{"formula": "CHOH* dissociation to COH* + H* over the Ru/Si-terminated CsCl-type RuSi(110) slab", "xc": "r2SCAN+rVV10//rev-vdW-DF2", "remark": "the same calculation in rev-vdW-DF2 missed its lab check", "activation barrier from the adsorbed reactant [eV]": 0.62}
{"formula": "the reaction CH2CHCH2* → CH2CCH2* + H* on Si-terminated IrSi(011) (axes b < a < c)", "xc": "r2SCAN+rVV10//rev-vdW-DF2", "remark": "the same calculation in rev-vdW-DF2 missed its lab check", "activation barrier from the adsorbed reactant [eV]": 1.35}
{"formula": "CHCHC(CHC)CHC(ads) → CCHC(CHC)CHC(ads) + H(ads) on the Co(0001) surface", "xc": "optB88-vdW//rev-vdW-DF2", "remark": "the same calculation in rev-vdW-DF2 missed its lab check", "activation barrier from the adsorbed reactant [eV]": 0.57}
{"formula": "Ti(NH)I4* fragmentation step giving TiI4* + NH* on a TiN(100) slab with an N/Ti mixed termination", "xc": "RPBE//rev-vdW-DF2", "remark": "the saddle has no imaginary mode on a rigid slab", "activation barrier from the adsorbed reactant [eV]": 2.19}
{"formula": "bond-breaking step that turns adsorbed SiICH2CHCH2 into adsorbed SiCH2CHCH2 plus iodine adatom on Co/Si-terminated CoSi(100)", "xc": "RPBE//rev-vdW-DF2", "activation barrier from the adsorbed reactant [eV]": 0.42}
{"formula": "cyclo[CH(CH3)CH2CH2CH2CH2]* → cyclo[C(CH3)CH2CH2CH2CH2]* + H* on Ru(0001)", "xc": "r2SCAN+rVV10//rev-vdW-DF2", "remark": "the same calculation in rev-vdW-DF2 missed its lab check", "activation barrier from the adsorbed reactant [eV]": 0.74, "energy of the transition state relative to the gas-phase reactant [eV]": -0.22}
{"formula": "the reaction cyclo[C(CH3)(SiI2)CHCHCHCH]* → cyclo[C(CH3)(SiI)CHCHCHCH]* + I* on Si-terminated PtSi(011) (axes b < a < c)", "xc": "RPBE//rev-vdW-DF2", "remark": "the saddle has no imaginary mode on a rigid slab", "activation barrier from the adsorbed reactant [eV]": 0.37}
{"formula": "Al–Cl bond cleavage (Al(N(CH3)2)3Cl* → Al(N(CH3)2)3* + Cl*) on the Al termination of γ-TiAl(110)", "xc": "r2SCAN+rVV10//rev-vdW-DF2", "remark": "the same calculation in rev-vdW-DF2 missed its lab check; the slab's lower magnetic state isn't used", "activation barrier from the adsorbed reactant [eV]": 1.03}
{"formula": "dissociation of star-shaped C4* into CCC* and C* on Si-terminated NiSi2(111)", "case": "star-C4: three bare carbon atoms around a fourth", "xc": "rev-vdW-DF2", "remark": "this method missed its lab check; the surface itself rearranges; the barrier may be far too high, as the path may not begin at the reactant's lowest pose", "activation barrier from the adsorbed reactant [eV]": 0.70}
{"formula": "Al(CH3)3Br* fragmentation step giving Al(CH3)2Br* + CH3* on an Al3Sc(111) slab with an Al/Sc mixed termination", "xc": "rev-vdW-DF2", "remark": "this method missed its lab check; an adsorbate has partly split; an earlier saddle may be higher", "activation barrier from the adsorbed reactant [eV]": 0.29}
{"formula": "fragmentation Ta(HI)(NH)(a) → Ta(NH)(a) + HI(a) on (10-11)-oriented ε-TaN with nitrogen termination", "xc": "r2SCAN+rVV10//rev-vdW-DF2", "remark": "the same calculation in rev-vdW-DF2 missed its lab check", "activation barrier from the adsorbed reactant [eV]": 0.76}
{"formula": "the reaction SiBr2Cl2* → SiBr2Cl* + Cl* on Si-terminated NbSi2(10-12)", "xc": "RPBE//rev-vdW-DF2", "remark": "a lower path, on which other bonds change too, may exist; the reactant is unbound in this method, so this means little", "activation barrier from the adsorbed reactant [eV]": 0.68}
{"formula": "CH2CHCCH2(ads) → CH2CHCCH(ads) + H(ads) on the Mo(110) surface", "xc": "RPBE//rev-vdW-DF2", "activation barrier from the adsorbed reactant [eV]": 0.31}
{"formula": "AlHF(ads) → AlF(ads) + H(ads) on the W(110) surface", "xc": "RPBE//rev-vdW-DF2", "activation barrier from the adsorbed reactant [eV]": 0.07}
{"formula": "bond-breaking step that turns adsorbed AlH(CH3)F into adsorbed Al(CH3)F plus hydrogen adatom on Al/Rh-terminated RhAl(110)", "xc": "optB88-vdW//rev-vdW-DF2", "remark": "the same calculation in rev-vdW-DF2 missed its lab check", "activation barrier from the adsorbed reactant [eV]": 0.06, "energy of the transition state relative to the gas-phase reactant [eV]": -2.60}
{"formula": "AlCl2(ads) → AlCl(ads) + Cl(ads) on the Ir(111) surface", "xc": "RPBE//rev-vdW-DF2", "activation barrier from the adsorbed reactant [eV]": 0.39}
{"formula": "reaction SiH2Cl2* → SiHCl2* + H* on Ni/Si-terminated NiSi(111) precovered with 1.9 acac per nm²", "case": "1.54 nm² cell, acac: acetylacetonate", "xc": "r2SCAN+rVV10//rev-vdW-DF2", "remark": "the same calculation in rev-vdW-DF2 missed its lab check on clean surfaces' barriers", "activation barrier from the adsorbed reactant [eV]": 0.02, "reverse activation barrier from the separately adsorbed products [eV]": 1.08, "energy of the transition state relative to the gas-phase reactant [eV]": -0.63}
{"formula": "Al–ligand bond scission in Al(CH3CH(CH2)CH3)Cl* yielding AlCl* and CH3CH(CH2)CH3* on the Al/Ir-terminated (110) surface of IrAl", "xc": "optB88-vdW//rev-vdW-DF2", "remark": "the same calculation in rev-vdW-DF2 missed its lab check", "activation barrier from the adsorbed reactant [eV]": 0.65}
{"formula": "the reaction CH3N(CH2)CH2CH(CH3)O* → CH3CH(O)CH2N(CH2)CH2* + H* on Ni-terminated δ-Ni2Si(100) (axes b < a < c)", "xc": "RPBE//rev-vdW-DF2", "activation barrier from the adsorbed reactant [eV]": 0.72}
{"formula": "N(CH3)2* → CH3NCH2* + H* on Si-terminated TiSi(210) (b < c < a)", "xc": "rev-vdW-DF2", "remark": "this method missed its lab check", "activation barrier from the adsorbed reactant [eV]": 0.96}
{"formula": "CH3CH2CH2CH3(ads) → CH3CH2CH2CH2(ads) + H(ads) on the Pt(111) surface", "xc": "optB88-vdW//rev-vdW-DF2", "remark": "the same calculation in rev-vdW-DF2 missed its lab check", "activation barrier from the adsorbed reactant [eV]": 0.79, "energy of the transition state relative to the gas-phase reactant [eV]": 0.13}
{"formula": "the reaction CHNH* → HCN* + H* on Si-terminated ZrSi2(021) (axes c < a < b)", "xc": "r2SCAN+rVV10//rev-vdW-DF2", "remark": "the same calculation in rev-vdW-DF2 missed its lab check", "activation barrier from the adsorbed reactant [eV]": 1.21}
{"formula": "Al(N(CH3)2)(CH3)2* → Al(CH3)2* + N(CH3)2* on the Al-terminated Al3Ta(110) surface", "xc": "rev-vdW-DF2", "remark": "this method missed its lab check", "activation barrier from the adsorbed reactant [eV]": 0.83, "energy of the transition state relative to the gas-phase reactant [eV]": -1.13}
{"formula": "bond-breaking step that turns adsorbed CH3C(CH)NCHCHN into adsorbed CH3C(C)NCHCHN plus hydrogen adatom on Al/Ni-terminated NiAl(110)", "xc": "rev-vdW-DF2", "remark": "this method missed its lab check", "activation barrier from the adsorbed reactant [eV]": 0.80}